DFT-PBEsol predicts that Fr2NaAlCl6 in Fm-3m has a formation energy of -1.86 eV/atom.
DFT-r2SCAN gives ZrMoN in P4/nmm, tetragonal a formation energy of -1.28 eV/atom.
DFT-r2SCAN gives Y5Au4Al in P4/mmm, tetragonal a formation energy of -0.84 eV/atom.
PET-OMat-S (machine-learned potential) gives Ti7NbMo2Ni2 in I4mm a formation energy of -0.13 eV/atom.
MACE-MPA-0 (machine-learned potential) gives Zr3PdAu2Zn3 in P-62m a formation energy of -0.50 eV/atom.
BEEF-vdW predicts that ordered Sr0.5Ca0.5TiO3 in I-42m, tetragonal (remark: doubtful: it includes the strain energy of another functional's geometry) has a formation energy of -3.20 eV/atom.
DFT-PBEsol predicts that Ti2PdSiGe in Pmc21 has a formation energy of -0.78 eV/atom.
MACE-MPA-0 (machine-learned potential) predicts that Sr3Sc2O5Te in P4/mmm, tetragonal has a formation energy of -3.03 eV/atom.
DFT-r2SCAN gives Hf2Ni2Sn in P42/mnm, tetragonal a formation energy of -0.58 eV/atom.
DFT-HSE06 gives TaIrCu2Ni2 in Imm2, orthorhombic a formation energy of -0.14 eV/atom.
DFT-PBEsol predicts that ZrTiSi in P4/nmm, tetragonal has a formation energy of -0.84 eV/atom.
OFR2 predicts that CsAuTeSe2 in C2/c, monoclinic (remark: doubtful: it includes the strain energy of another functional's geometry) has a formation energy of -0.50 eV/atom.
GAM predicts that W4Ni9 in R-3m, rhombohedral (remark: doubtful: it includes the strain energy of another functional's geometry) has a formation energy of 0.06 eV/atom.
DFT-PBEsol predicts that La3P2 in R-3m has a formation energy of -1.20 eV/atom.
DFT-PBEsol predicts that Pt4Ni3PdAu4Ga4 in I4mm has a formation energy of -0.32 eV/atom.
vdW-DF gives La2PbSnO6 in R3 a formation energy of -2.52 eV/atom.